formula & case & method & remark & log10 of the net turnover frequency in s⁻¹ at 250 °C, neglecting competing reactions & log10 of the net turnover frequency in s⁻¹ at 400 °C, neglecting competing reactions & log10 of the net turnover frequency in s⁻¹ at 550 °C, neglecting competing reactions \\
\hline
bare Pt(111) slab & reaction MoO2Cl2 → MoO2Cl* + Cl* at a full inhibitor layer of butanethiol (bound by BuSH → C4H9S* + ½ H2; 5.4 per nm²), 1.67 nm² periodic slab, gas held at 10 Pa & transition-state theory on r2SCAN+rVV10 & not checked against measurements; from a constrained structure, not a true saddle; the product can fall back, so it assumes a further step that takes 1 s; the top may be a constrained point on the way into the layer; with estimated vibrations & -19.8 & -18.3 & -17.3 \\